Calculated properties

ruthenium (Ru) (space group No. 225), antimony on a ruthenium site at a coherent twin boundary (CTB) on (111) by PBEsol on r2SCAN geometries (remark: not checked against measurements; the reference site may not be converged) -> segregation energy at the site closest to the fault plane (negative = bound) 0.382 eV, segregation energy at the lowest-energy site near the fault (negative = bound) -0.020 eV
silicon carbide (SiC) (space group No. 216), tellurium on a silicon site at an antiphase domain boundary lying on (110), after shear displacement parallel to the boundary plane, starting from the ideal structure, defect charge q = 0 by HSE06 on r2SCAN geometries (remark: not checked against measurements; the cell has little or no gap; the reference site may not be converged; the charge may not stay on the guest) -> segregation energy at the site closest to the fault plane (negative = bound) -1.184 eV